Relaxed structures from a DFT study of Tl on Si's site at the Lomer edge dislocation in Si (Fd-3m)

They can include metastable forms and reference structures, such as a clean host or a free molecule. Learned potentials proposed many of the starting structures, and made any amorphous part.

The defect in the dipole's cell (Si559Tl, charge +1), relaxed in r2SCAN:
560
Lattice="19.118 -19.3038 -1.9265 19.1181 19.3038 1.9234 0 0 15.3992" pbc="T T T"
Si 19.208 -17.25 -0.001
Si 21.219 -15.867 -0.002
Si 17.404 -15.831 0.005
Si 15.897 -11.683 -0.003
Si 19.633 -11.738 -0.002
Si 23.472 -11.732 -0.003
Si 12.127 -11.561 -0.002
Si 25.448 -10.367 -0.003
Si 10.197 -10.293 0
Si 14.053 -10.295 -0.001
Si 17.785 -10.319 -0.003
Si 21.554 -10.343 -0.003
Si 8.271 -6.472 0
Si 12.111 -6.472 -0.001
Si 15.822 -6.308 -0.002
Si 19.528 -6.191 -0.003
Si 23.401 -6.161 -0.002
Si 27.351 -6.056 0.026
Si 31.277 -6.058 0.026
Si 10.193 -5.235 0
Si 6.489 -5.02 0.001
Si 13.896 -5.019 -0.001
Si 17.578 -4.81 -0.002
Si 21.395 -4.802 -0.004
Si 25.293 -4.735 -0.007
Si 33.334 -4.737 -0.006
Si 9.001 -1.242 0
Si 11.381 -1.242 0.001
Si 5.417 -0.762 0.001
Si 14.965 -0.761 -0.001
Si 1.552 -0.706 0.001
Si 18.833 -0.705 -0.001
Si 22.706 -0.663 -0.002
Si 35.921 -0.664 -0.003
Si 26.596 -0.511 0.01
Si 32.037 -0.51 0.011
Si 29.314 -4.657 0.102
Si 18.848 -18.594 1.922
Si 17.591 -14.481 1.928
Si 21.399 -14.496 1.922
Si 19.538 -13.102 1.925
Si 23.397 -13.135 1.922
Si 15.828 -12.996 1.922
Si 10.192 -9.013 1.924
Si 14.049 -9.011 1.923
Si 17.783 -8.983 1.922
Si 21.553 -8.951 1.922
Si 25.442 -8.949 1.934
Si 29.313 -8.929 1.926
Si 8.262 -7.746 1.925
Si 12.127 -7.746 1.925
Si 15.895 -7.62 1.924
Si 19.628 -7.559 1.922
Si 23.471 -7.568 1.922
Si 27.358 -7.504 1.932
Si 10.191 -3.991 1.925
Si 6.584 -3.719 1.926
Si 13.798 -3.719 1.924
Si 17.379 -3.454 1.922
Si 21.21 -3.431 1.921
Si 25.161 -3.341 1.919
Si 33.468 -3.344 1.92
Si 29.316 -3.14 1.942
Si 8.504 -2.474 1.925
Si 11.879 -2.474 1.925
Si 4.987 -2.094 1.925
Si 15.396 -2.092 1.924
Si 19.196 -2.048 1.924
Si 23.057 -2.017 1.921
Si 35.571 -2.019 1.92
Si 27.056 -1.896 1.911
Si 31.575 -1.897 1.91
Si 7.941 1.898 1.925
Si 12.443 1.898 1.925
Si 3.945 2.023 1.925
Si 16.442 2.023 1.925
Si 20.301 2.053 1.924
Si 24.084 2.112 1.937
Si 34.548 2.114 1.935
Si 27.631 2.47 1.916
Si 31.002 2.471 1.916
Si 10.191 3.115 1.925
Si 6.046 3.346 1.924
Si 14.339 3.345 1.925
Si 18.29 3.436 1.926
Si 22.111 3.471 1.933
Si 25.71 3.716 1.924
Si 32.926 3.716 1.921
Si 29.318 3.99 1.923
Si 8.258 7.486 1.925
Si 12.13 7.485 1.925
Si 16.035 7.57 1.924
Si 19.874 7.564 1.925
Si 23.611 7.619 1.924
Si 27.379 7.743 1.923
Si 10.194 8.93 1.924
Si 14.057 8.935 1.924
Si 17.953 8.958 1.925
Si 21.723 8.983 1.925
Si 25.457 9.009 1.924
Si 23.681 12.996 1.924
Si 16.107 13.14 1.925
Si 19.977 13.11 1.925
Si 18.113 14.499 1.923
Si 21.928 14.491 1.924
Si 19.202 -17.253 3.847
Si 21.215 -15.869 3.846
Si 17.391 -15.844 3.847
Si 15.896 -11.683 3.847
Si 19.635 -11.734 3.847
Si 12.127 -11.559 3.848
Si 10.197 -10.292 3.85
Si 14.053 -10.294 3.849
Si 17.785 -10.319 3.847
Si 21.555 -10.342 3.847
Si 8.271 -6.471 3.85
Si 12.112 -6.472 3.849
Si 15.822 -6.307 3.848
Si 19.53 -6.19 3.846
Si 23.399 -6.165 3.847
Si 27.353 -6.037 3.846
Si 31.275 -6.038 3.846
Si 13.897 -5.019 3.849
Si 17.579 -4.81 3.848
Si 21.398 -4.802 3.846
Si 25.291 -4.738 3.845
Si 33.336 -4.74 3.846
Si 9.001 -1.242 3.849
Si 5.412 -0.763 3.85
Si 14.968 -0.761 3.848
Si 1.544 -0.709 3.849
Si 18.841 -0.707 3.848
Si 22.721 -0.667 3.846
Si 35.907 -0.669 3.846
Si 26.666 -0.552 3.841
Si 31.966 -0.553 3.84
Si 7.544 0.549 3.849
Si 12.838 0.549 3.849
Si 3.604 0.67 3.849
Si 16.782 0.67 3.849
Si 20.662 0.71 3.849
Si 24.535 0.766 3.848
Si 34.099 0.767 3.845
Si 28.126 1.239 3.843
Si 30.508 1.238 3.843
Si 10.193 4.575 3.849
Si 6.172 4.743 3.849
Si 18.107 4.806 3.85
Si 25.61 5.017 3.848
Si 33.019 5.018 3.845
Si 29.315 5.233 3.848
Si 8.232 6.038 3.849
Si 12.154 6.038 3.849
Si 16.109 6.167 3.85
Si 23.685 6.307 3.85
Si 27.396 6.471 3.849
Si 31.237 6.47 3.848
Si 17.954 10.349 3.85
Si 25.454 10.294 3.848
Si 16.037 11.733 3.849
Si 19.879 11.741 3.85
Si 23.612 11.683 3.849
Si 22.121 15.847 3.849
Si 18.295 15.87 3.848
Si 20.309 17.254 3.848
Si 23.466 -11.739 3.851
Si 25.442 -10.379 3.854
Si 10.192 -5.235 3.85
Si 6.488 -5.02 3.851
Si 29.314 -4.565 3.864
Si 11.381 -1.242 3.85
Si 14.215 4.742 3.85
Si 21.918 4.82 3.855
Si 19.971 6.199 3.853
Si 21.724 10.32 3.85
Si 14.066 10.353 3.86
Si 12.149 11.799 3.858
Si 18.849 -18.593 5.773
Si 17.59 -14.481 5.766
Si 21.395 -14.501 5.771
Si 19.537 -13.103 5.769
Si 23.391 -13.143 5.772
Si 15.827 -12.997 5.771
Si 10.192 -9.013 5.774
Si 14.05 -9.01 5.773
Si 17.784 -8.982 5.771
Si 21.554 -8.952 5.772
Si 25.449 -8.936 5.772
Si 29.313 -8.925 5.772
Si 8.262 -7.745 5.775
Si 12.127 -7.745 5.775
Si 15.896 -7.62 5.773
Si 19.629 -7.559 5.772
Si 23.471 -7.567 5.772
Si 27.374 -7.481 5.772
Si 10.191 -3.991 5.775
Si 6.583 -3.719 5.775
Si 13.798 -3.719 5.773
Si 17.381 -3.454 5.772
Si 21.214 -3.432 5.771
Si 25.166 -3.342 5.771
Si 33.462 -3.345 5.772
Si 29.316 -3.116 5.772
Si 8.504 -2.474 5.774
Si 11.879 -2.474 5.775
Si 4.985 -2.095 5.775
Si 15.398 -2.092 5.774
Si 19.199 -2.048 5.774
Si 23.062 -2.018 5.772
Si 35.567 -2.02 5.771
Si 27.064 -1.894 5.772
Si 31.568 -1.895 5.772
Si 7.94 1.897 5.774
Si 12.444 1.897 5.774
Si 3.941 2.022 5.774
Si 16.445 2.021 5.774
Si 20.306 2.05 5.772
Si 24.107 2.093 5.773
Si 34.525 2.095 5.771
Si 27.63 2.468 5.771
Si 31.004 2.468 5.771
Si 10.191 3.113 5.773
Si 6.044 3.344 5.773
Si 14.341 3.343 5.774
Si 18.294 3.433 5.774
Si 22.124 3.458 5.775
Si 25.712 3.717 5.773
Si 32.924 3.717 5.77
Si 29.318 3.987 5.772
Si 8.258 7.483 5.776
Si 12.13 7.482 5.776
Si 16.04 7.563 5.778
Si 19.873 7.567 5.775
Si 23.612 7.62 5.774
Si 27.379 7.745 5.772
Si 10.194 8.927 5.775
Si 14.064 8.924 5.78
Si 17.952 8.959 5.775
Si 21.724 8.983 5.775
Si 25.458 9.01 5.774
Si 23.68 12.996 5.774
Si 16.11 13.136 5.774
Si 19.975 13.11 5.774
Si 18.11 14.498 5.773
Si 21.926 14.49 5.774
Si 19.207 -17.251 7.697
Si 21.218 -15.868 7.698
Si 17.404 -15.831 7.689
Si 15.896 -11.684 7.696
Si 19.632 -11.739 7.696
Si 23.466 -11.74 7.693
Si 12.127 -11.561 7.698
Si 25.442 -10.379 7.691
Si 10.197 -10.293 7.699
Si 14.053 -10.295 7.698
Si 17.784 -10.32 7.696
Si 21.553 -10.345 7.696
Si 8.271 -6.471 7.7
Si 12.111 -6.472 7.699
Si 15.822 -6.307 7.697
Si 19.53 -6.19 7.696
Si 23.399 -6.164 7.697
Si 27.353 -6.037 7.698
Si 31.275 -6.038 7.698
Si 10.192 -5.235 7.7
Si 6.488 -5.02 7.7
Si 13.897 -5.019 7.699
Si 17.579 -4.81 7.698
Si 21.398 -4.802 7.697
Si 25.291 -4.738 7.698
Si 33.336 -4.74 7.698
Si 29.314 -4.565 7.68
Si 9.001 -1.241 7.699
Si 11.381 -1.242 7.7
Si 5.412 -0.763 7.699
Si 14.968 -0.761 7.698
Si 1.544 -0.709 7.699
Si 18.841 -0.707 7.698
Si 22.72 -0.667 7.697
Si 35.907 -0.668 7.696
Si 26.666 -0.552 7.703
Si 31.966 -0.553 7.703
Si 7.544 0.549 7.699
Si 12.838 0.549 7.699
Si 3.604 0.67 7.699
Si 16.782 0.67 7.699
Si 20.662 0.71 7.699
Si 24.535 0.766 7.699
Si 34.099 0.767 7.696
Si 28.126 1.239 7.699
Si 30.508 1.238 7.7
Si 10.193 4.572 7.699
Si 6.171 4.74 7.698
Si 14.216 4.739 7.699
Si 18.111 4.801 7.699
Si 21.919 4.82 7.694
Si 25.611 5.016 7.698
Si 33.019 5.017 7.696
Si 29.315 5.232 7.696
Si 8.232 6.035 7.699
Si 12.154 6.034 7.699
Si 16.114 6.159 7.699
Si 19.972 6.198 7.697
Si 23.686 6.306 7.699
Si 27.396 6.47 7.697
Si 31.237 6.469 7.696
Si 17.954 10.349 7.7
Si 21.723 10.32 7.7
Si 25.454 10.294 7.698
Si 14.059 10.366 7.699
Si 16.036 11.734 7.699
Si 19.877 11.742 7.699
Si 23.611 11.683 7.699
Si 12.134 11.821 7.699
Si 22.119 15.847 7.699
Si 18.292 15.868 7.699
Si 20.306 17.253 7.698
Si 18.857 -18.593 9.623
Si 17.589 -14.484 9.621
Si 21.4 -14.496 9.622
Si 19.536 -13.105 9.622
Si 23.397 -13.135 9.622
Si 15.828 -12.997 9.622
Si 10.192 -9.014 9.624
Si 14.049 -9.011 9.622
Si 17.783 -8.983 9.621
Si 21.553 -8.953 9.621
Si 25.442 -8.949 9.61
Si 29.313 -8.929 9.619
Si 8.262 -7.746 9.625
Si 12.127 -7.746 9.624
Si 15.895 -7.621 9.622
Si 19.628 -7.56 9.621
Si 23.47 -7.569 9.622
Si 27.358 -7.504 9.612
Si 10.191 -3.991 9.624
Si 6.584 -3.719 9.625
Si 13.798 -3.719 9.623
Si 17.379 -3.454 9.621
Si 21.21 -3.431 9.622
Si 25.161 -3.341 9.623
Si 33.468 -3.344 9.624
Si 29.316 -3.14 9.602
Si 8.504 -2.474 9.624
Si 11.879 -2.474 9.625
Si 4.987 -2.094 9.625
Si 15.396 -2.091 9.624
Si 19.196 -2.048 9.624
Si 23.057 -2.017 9.624
Si 35.571 -2.018 9.623
Si 27.056 -1.896 9.634
Si 31.575 -1.897 9.633
Si 7.941 1.897 9.624
Si 12.443 1.897 9.624
Si 3.944 2.022 9.623
Si 16.442 2.022 9.623
Si 20.302 2.052 9.622
Si 24.085 2.112 9.609
Si 34.548 2.114 9.607
Si 27.631 2.47 9.627
Si 31.002 2.47 9.627
Si 10.191 3.113 9.624
Si 6.046 3.345 9.623
Si 14.34 3.343 9.625
Si 18.291 3.434 9.625
Si 22.111 3.47 9.618
Si 25.71 3.716 9.623
Si 32.925 3.716 9.62
Si 29.318 3.99 9.621
Si 8.258 7.482 9.622
Si 12.13 7.482 9.622
Si 16.041 7.562 9.62
Si 19.876 7.563 9.623
Si 23.611 7.619 9.623
Si 27.379 7.743 9.622
Si 10.194 8.926 9.622
Si 14.064 8.923 9.617
Si 17.954 8.956 9.624
Si 21.724 8.982 9.624
Si 25.458 9.009 9.623
Si 23.68 12.996 9.624
Si 16.11 13.136 9.624
Si 19.975 13.11 9.624
Si 18.11 14.498 9.624
Si 21.926 14.491 9.624
Si 29.314 -4.657 11.442
Si 19.207 -17.249 11.547
Si 21.219 -15.866 11.547
Si 17.398 -15.837 11.547
Si 15.897 -11.683 11.546
Si 19.634 -11.737 11.547
Si 23.472 -11.732 11.547
Si 12.128 -11.561 11.548
Si 25.448 -10.368 11.547
Si 10.197 -10.294 11.549
Si 14.054 -10.295 11.548
Si 17.785 -10.319 11.546
Si 21.554 -10.343 11.547
Si 8.271 -6.472 11.549
Si 12.111 -6.473 11.548
Si 15.821 -6.308 11.547
Si 19.528 -6.191 11.545
Si 23.401 -6.162 11.546
Si 27.351 -6.056 11.518
Si 31.277 -6.058 11.518
Si 10.193 -5.236 11.549
Si 6.489 -5.02 11.55
Si 13.896 -5.019 11.548
Si 17.577 -4.81 11.547
Si 21.395 -4.802 11.547
Si 25.293 -4.735 11.549
Si 9.001 -1.242 11.549
Si 11.381 -1.242 11.55
Si 5.417 -0.762 11.549
Si 14.965 -0.761 11.548
Si 1.552 -0.706 11.548
Si 18.833 -0.705 11.547
Si 22.706 -0.663 11.546
Si 35.921 -0.664 11.546
Si 26.596 -0.511 11.534
Si 32.036 -0.51 11.532
Si 7.546 0.549 11.549
Si 12.836 0.549 11.549
Si 3.609 0.671 11.549
Si 16.777 0.671 11.549
Si 20.653 0.711 11.548
Si 24.502 0.794 11.528
Si 34.132 0.795 11.525
Si 28.123 1.228 11.548
Si 30.512 1.227 11.548
Si 10.193 4.575 11.549
Si 6.172 4.743 11.548
Si 14.215 4.741 11.549
Si 18.107 4.806 11.549
Si 21.92 4.818 11.548
Si 25.609 5.016 11.548
Si 33.02 5.016 11.545
Si 29.315 5.233 11.547
Si 8.232 6.038 11.549
Si 12.154 6.037 11.549
Si 16.109 6.167 11.549
Si 19.973 6.197 11.549
Si 23.684 6.306 11.549
Si 27.395 6.47 11.547
Si 31.238 6.469 11.546
Si 17.955 10.348 11.548
Si 21.723 10.319 11.549
Si 25.454 10.293 11.547
Si 14.066 10.353 11.537
Si 16.037 11.733 11.548
Si 19.879 11.741 11.549
Si 23.612 11.682 11.548
Si 12.149 11.799 11.539
Si 22.121 15.847 11.549
Si 18.295 15.87 11.549
Si 20.309 17.254 11.548
Si 33.334 -4.737 11.55
Si 18.857 -18.592 13.473
Si 17.589 -14.484 13.472
Si 21.4 -14.496 13.472
Si 19.536 -13.104 13.472
Si 23.397 -13.135 13.472
Si 15.828 -12.997 13.471
Si 10.192 -9.014 13.473
Si 14.05 -9.011 13.473
Si 17.785 -8.982 13.471
Si 21.555 -8.951 13.471
Si 25.456 -8.929 13.472
Si 29.313 -8.924 13.472
Si 8.261 -7.746 13.475
Si 12.127 -7.746 13.474
Si 15.896 -7.62 13.473
Si 19.63 -7.558 13.471
Si 23.473 -7.565 13.472
Si 27.38 -7.475 13.472
Si 10.192 -3.992 13.474
Si 6.588 -3.72 13.475
Si 13.794 -3.72 13.473
Si 17.368 -3.455 13.471
Si 21.183 -3.431 13.471
Si 25.109 -3.326 13.471
Si 33.521 -3.33 13.472
Tl 29.319 -2.988 13.471
Si 8.507 -2.475 13.474
Si 11.877 -2.474 13.475
Si 4.994 -2.094 13.475
Si 15.39 -2.091 13.473
Si 19.18 -2.047 13.473
Si 23.022 -2.022 13.472
Si 35.607 -2.024 13.471
Si 26.901 -1.802 13.472
Si 31.734 -1.8 13.471
Si 7.941 1.898 13.474
Si 12.443 1.899 13.474
Si 3.945 2.023 13.474
Si 16.442 2.023 13.474
Si 20.301 2.053 13.473
Si 24.093 2.104 13.472
Si 34.539 2.106 13.47
Si 27.632 2.467 13.471
Si 31.001 2.468 13.471
Si 10.191 3.115 13.474
Si 6.046 3.346 13.473
Si 14.339 3.345 13.475
Si 18.29 3.436 13.475
Si 22.117 3.465 13.475
Si 25.712 3.715 13.473
Si 32.924 3.715 13.47
Si 29.317 3.989 13.472
Si 8.258 7.486 13.473
Si 12.13 7.485 13.473
Si 16.035 7.569 13.475
Si 19.874 7.564 13.474
Si 23.61 7.619 13.474
Si 27.379 7.743 13.472
Si 10.194 8.929 13.473
Si 14.057 8.935 13.474
Si 17.952 8.958 13.474
Si 21.723 8.983 13.475
Si 25.457 9.009 13.473
Si 23.681 12.995 13.473
Si 16.107 13.139 13.473
Si 19.977 13.11 13.473
Si 18.113 14.499 13.474
Si 21.928 14.491 13.474
Si 7.547 0.55 15.399
Si 12.836 0.55 15.399
Si 3.609 0.671 15.399
Si 16.777 0.671 15.4
Si 20.653 0.712 15.399
Si 24.502 0.795 15.419
Si 34.132 0.796 15.416
Si 28.122 1.228 15.394
Si 30.512 1.227 15.395
Si 10.193 4.576 15.399
Si 6.172 4.743 15.398
Si 14.214 4.742 15.399
Si 18.107 4.806 15.399
Si 21.92 4.818 15.4
Si 25.609 5.016 15.397
Si 33.02 5.017 15.395
Si 29.314 5.233 15.396
Si 8.232 6.039 15.399
Si 12.154 6.038 15.399
Si 16.109 6.167 15.399
Si 19.973 6.197 15.4
Si 23.684 6.306 15.399
Si 27.395 6.47 15.397
Si 31.238 6.469 15.397
Si 17.952 10.35 15.399
Si 21.722 10.32 15.399
Si 25.454 10.293 15.398
Si 14.052 10.373 15.399
Si 16.034 11.737 15.399
Si 19.877 11.742 15.399
Si 23.611 11.683 15.399
Si 12.128 11.828 15.398
Si 22.133 15.846 15.398
Si 18.324 15.87 15.398
Si 20.326 17.255 15.397
